First-principles data

SrSiF6 (No. 148) by DFT-PBE -> magnetic moment per atom 0.00 μ_B/atom
Al3AgTe5 (No. 9) by DFT-r2SCAN -> magnetic moment per atom 0.00 μ_B/atom
Ti2RePd (Fm-3m) by DFT-PBE -> magnetic moment per atom 0.00 μ_B/atom
Au2CsAs (No. 63) by DFT-r2SCAN -> magnetic moment per atom 0.00 μ_B/atom
Mo6Cs2O19 (No. 225) by DFT-r2SCAN -> magnetic moment per atom 0.00 μ_B/atom
MnBe4Zn (F-43m) by DFT-r2SCAN -> magnetic moment per atom 0.54 μ_B/atom
L21 InZrCu2 by DFT-PBE -> magnetic moment per atom 0.00 μ_B/atom
AuTlS (No. 51) by r2SCAN+rVV10 -> magnetic moment per atom 0.00 μ_B/atom
CuBi2O2Br3 (No. 44) by r2SCANh -> magnetic moment per atom 0.00 μ_B/atom
Mn2B (No. 123) by DFT-r2SCAN -> magnetic moment per atom 2.10 μ_B/atom
Te3O7 (No. 5) by DFT-r2SCAN -> magnetic moment per atom 0.00 μ_B/atom
LiScSn (F-43m) by DFT-PBE -> magnetic moment per atom 0.00 μ_B/atom